{"formula": "gaseous Cu(NH2)", "case": "name: amidocopper", "xc": "ωB97M-V//ωB97X-D3(BJ)", "cation relaxation energy (E_relaxed − E_neutral geometry) [eV]": -0.48, "ΔE_relax (anion, neutral geometry → anion geometry) [eV]": -0.01}
{"formula": "gaseous Si(vinyl)2", "case": "name: divinylsilicon", "xc": "ωB97M-V//ωB97X-D3(BJ)", "cation relaxation energy (E_relaxed − E_neutral geometry) [eV]": -0.49, "ΔE_relax (anion, neutral geometry → anion geometry) [eV]": -0.11}
{"formula": "gaseous HfS2", "case": "name: hafnium disulfide", "xc": "ωB97M-V//ωB97X-D3(BJ)", "cation relaxation energy (E_relaxed − E_neutral geometry) [eV]": -0.33, "ΔE_relax (anion, neutral geometry → anion geometry) [eV]": -0.11}
{"formula": "gaseous Nb(NtBu)H3", "case": "name: (tert-butylimido)trihydridoniobium", "xc": "ωB97M-V//ωB97X-D3(BJ)", "energy change of the cation on relaxation from the neutral geometry (with rearrangement) [eV]": -2.42, "ΔE_relax (anion, neutral geometry → anion geometry) [eV]": -0.37}
{"formula": "gaseous Sn(SMe)4", "case": "name: tetrakis(methanethiolato)tin", "xc": "ωB97M-V//ωB97X-D3(BJ)", "cation relaxation energy (E_relaxed − E_neutral geometry) [eV]": -0.64}
{"formula": "gaseous [Cu(iPr-amd)]2", "case": "name: (N,N'-diisopropylacetamidinato)copper dimer", "xc": "ωB97M-V//ωB97X-D3(BJ)", "cation relaxation energy (E_relaxed − E_neutral geometry) [eV]": -0.22}
{"formula": "gaseous SnClBr3", "case": "name: tribromochlorotin", "xc": "ωB97M-V//ωB97X-D3(BJ)", "cation relaxation energy (E_relaxed − E_neutral geometry) [eV]": -0.80, "ΔE_relax (anion, neutral geometry → anion geometry) [eV]": -1.03}
{"formula": "gaseous CrO2HEt", "case": "name: ethylhydridodioxochromium", "xc": "ωB97M-V//ωB97X-D3(BJ)", "energy change of the cation on relaxation from the neutral geometry (with rearrangement) [eV]": -3.92, "E_anion(relaxed) − E_anion(vertical attachment) for an anion that rearranges [eV]": -1.80}
{"formula": "gaseous CoCl2(NH2)", "case": "name: amidodichlorocobalt", "xc": "ωB97M-V//ωB97X-D3(BJ)", "cation relaxation energy (E_relaxed − E_neutral geometry) [eV]": -0.26, "ΔE_relax (anion, neutral geometry → anion geometry) [eV]": -0.28}
{"formula": "gaseous SnHMe2", "case": "name: hydridodimethyltin", "xc": "ωB97M-V//ωB97X-D3(BJ)", "cation relaxation energy (E_relaxed − E_neutral geometry) [eV]": -0.88, "ΔE_relax (anion, neutral geometry → anion geometry) [eV]": -0.59}
{"formula": "gaseous CHBrI2", "case": "name: bromodiiodomethane", "xc": "ωB97M-V//ωB97X-D3(BJ)", "energy change of the cation on relaxation from the neutral geometry (with rearrangement) [eV]": -0.30, "ΔE_relax (anion, neutral geometry → anion geometry) [eV]": -0.72}
{"formula": "gaseous PHMe", "case": "name: hydrido(methyl)phosphorus", "xc": "ωB97M-V//ωB97X-D3(BJ)", "cation relaxation energy (E_relaxed − E_neutral geometry) [eV]": -0.12, "ΔE_relax (anion, neutral geometry → anion geometry) [eV]": -0.04}
{"formula": "gaseous NbO2Cl", "case": "name: chlorodioxoniobium", "xc": "ωB97M-V//ωB97X-D3(BJ)", "cation relaxation energy (E_relaxed − E_neutral geometry) [eV]": -0.40, "ΔE_relax (anion, neutral geometry → anion geometry) [eV]": -0.17}
{"formula": "gaseous SbOF2", "case": "name: difluorooxoantimony", "xc": "ωB97M-V//ωB97X-D3(BJ)", "remark": "a ground state's spin is unsure", "cation relaxation energy (E_relaxed − E_neutral geometry) [eV]": -0.48}
{"formula": "gaseous Ru(C6H6)(C4H6)", "case": "name: (benzene)(butadiene)ruthenium", "xc": "ωB97M-V//ωB97X-D3(BJ)", "cation relaxation energy (E_relaxed − E_neutral geometry) [eV]": -0.59}
{"formula": "gaseous RuCl4", "case": "name: ruthenium tetrachloride", "xc": "ωB97M-V//ωB97X-D3(BJ)", "remark": "a ground state's spin is unsure", "cation relaxation energy (E_relaxed − E_neutral geometry) [eV]": -0.08, "ΔE_relax (anion, neutral geometry → anion geometry) [eV]": -1.21}
{"formula": "gaseous LaCl2(NCO)", "case": "name: dichloro(isocyanato)lanthanum", "xc": "ωB97M-V//ωB97X-D3(BJ)", "cation relaxation energy (E_relaxed − E_neutral geometry) [eV]": -0.71, "ΔE_relax (anion, neutral geometry → anion geometry) [eV]": -0.11}
{"formula": "gaseous Zn(EtCp)", "case": "name: (ethylcyclopentadienyl)zinc", "xc": "ωB97M-V//ωB97X-D3(BJ)", "cation relaxation energy (E_relaxed − E_neutral geometry) [eV]": -0.37, "E_anion(relaxed, weakly bound fragments) − E_anion(neutral geometry) [eV]": -0.56}
{"formula": "gaseous InH2Me", "case": "name: dihydrido(methyl)indium", "xc": "ωB97M-V//ωB97X-D3(BJ)", "cation relaxation energy (E_relaxed − E_neutral geometry) [eV]": -1.11, "ΔE_relax (anion, neutral geometry → anion geometry) [eV]": -0.30}
{"formula": "gaseous GeMe2(OMe)", "case": "name: methoxodimethylgermanium", "xc": "ωB97M-V//ωB97X-D3(BJ)", "cation relaxation energy (E_relaxed − E_neutral geometry) [eV]": -1.17, "ΔE_relax (anion, neutral geometry → anion geometry) [eV]": -0.70}
{"formula": "gaseous BCl2", "case": "name: boron dichloride", "xc": "ωB97M-V//ωB97X-D3(BJ)", "cation relaxation energy (E_relaxed − E_neutral geometry) [eV]": -1.50, "ΔE_relax (anion, neutral geometry → anion geometry) [eV]": -0.64}
{"formula": "gaseous WCl3Br", "case": "name: bromotrichlorotungsten", "xc": "ωB97M-V//ωB97X-D3(BJ)", "cation relaxation energy (E_relaxed − E_neutral geometry) [eV]": -0.25, "ΔE_relax (anion, neutral geometry → anion geometry) [eV]": -0.73}
{"formula": "gaseous ZrCl3", "case": "name: zirconium trichloride", "xc": "ωB97M-V//ωB97X-D3(BJ)", "cation relaxation energy (E_relaxed − E_neutral geometry) [eV]": -0.22}
{"formula": "gaseous Si(NiPr2)", "case": "name: (diisopropylamido)silicon", "xc": "ωB97M-V//ωB97X-D3(BJ)", "cation relaxation energy (E_relaxed − E_neutral geometry) [eV]": -0.37}
{"formula": "gaseous W(NMe2)", "case": "name: (dimethylamido)tungsten", "xc": "ωB97M-V//ωB97X-D3(BJ)", "cation relaxation energy (E_relaxed − E_neutral geometry) [eV]": -0.02, "ΔE_relax (anion, neutral geometry → anion geometry) [eV]": -0.19}
{"formula": "gaseous SeH(OiPr)", "case": "name: hydrido(isopropoxo)selenium", "xc": "ωB97M-V//ωB97X-D3(BJ)", "remark": "the ion is at best metastable", "cation relaxation energy (E_relaxed − E_neutral geometry) [eV]": -0.63}
{"formula": "gaseous MnH2", "case": "name: manganese dihydride", "xc": "ωB97M-V//ωB97X-D3(BJ)", "energy change of the cation on relaxation from the neutral geometry (with rearrangement) [eV]": -1.69, "ΔE_relax (anion, neutral geometry → anion geometry) [eV]": 0.00}
{"formula": "gaseous ZrBr3", "case": "name: zirconium tribromide", "xc": "ωB97M-V//ωB97X-D3(BJ)", "cation relaxation energy (E_relaxed − E_neutral geometry) [eV]": -0.19}
{"formula": "gaseous HC3N", "case": "name: cyanoacetylene", "xc": "ωB97M-V//ωB97X-D3(BJ)", "cation relaxation energy (E_relaxed − E_neutral geometry) [eV]": -0.13}
{"formula": "gaseous HfBr(NMe2)", "case": "name: bromo(dimethylamido)hafnium", "xc": "ωB97M-V//ωB97X-D3(BJ)", "remark": "the spin-orbit correction may lower a closed shell slightly too much", "cation relaxation energy (E_relaxed − E_neutral geometry) [eV]": -0.29, "ΔE_relax (anion, neutral geometry → anion geometry) [eV]": -0.17}
{"formula": "gaseous NiF(acac)", "case": "name: (acetylacetonato)fluoronickel", "xc": "ωB97M-V//ωB97X-D3(BJ)", "remark": "a ground state's spin is unsure; spin-contaminated", "cation relaxation energy (E_relaxed − E_neutral geometry) [eV]": -0.38}
{"formula": "gaseous TaCl", "case": "name: tantalum monochloride", "xc": "ωB97M-V//ωB97X-D3(BJ)", "remark": "a ground state's spin is unsure", "cation relaxation energy (E_relaxed − E_neutral geometry) [eV]": -0.08, "ΔE_relax (anion, neutral geometry → anion geometry) [eV]": -0.11}